DFT results

Within HSE06 hybrid DFT, Co5Ni2Al7 intermetallic in P-1 is found to have a N(E) within ~0.4 eV of E_F of 0.256 states/eV per atom, a near-E_F spin polarization of 4.64 % and a highest spin moment of any atom of 1.202 μB.

A neutral Ag-on-Zr antisite (14-fold site) in Zr4PtAg in P4/mmm (24-atom cell) was studied in DFT (PBEsol), where its N(E) within ~0.4 eV of E_F equals 0.772 states/eV per atom.

Within r2SCAN meta-GGA, a neutral cesium vacancy defect (VCs) in Cs2TaBr6 (cesium tantalum bromide) in Fm-3m (36-atom supercell) is found to have a N(E) within ~0.4 eV of E_F of 0.809 states/eV per atom.

Within MS-PBEl, a neutral selenium vacancy defect (VSe) (site 5 of 6) in Hf4SSe6Te in P3m1 (36-atom supercell) is found to have a N(E) within ~0.4 eV of E_F of 0.323 states/eV per atom.

Neutral sulfur on the tin site (SSn) in Ni3SnS2Se2 in C2 (32-atom supercell) was studied in vdW-DF, where its N(E) within ~0.4 eV of E_F equals 0.781 states/eV per atom.

W3Mo3Ni2 in P4mm was studied in DFT (PBEsol), where its N(E) within ~0.4 eV of E_F equals 0.850 states/eV per atom.

Within DFT (PBEsol), zirconium replacing aluminum (ZrAl) in AlTa4C3 MAX phase (with 12.5% zirconium) is found to have a N(E) within ~0.4 eV of E_F of 0.319 states/eV per atom.

Ba3NbFe2O9 (barium niobium iron oxide) in P-3m1 was studied in mBEEF, where its N(E) within ~0.4 eV of E_F equals 0.144 states/eV per atom, its near-E_F spin polarization equals 49.02 % and its highest spin moment of any atom equals 3.845 μB.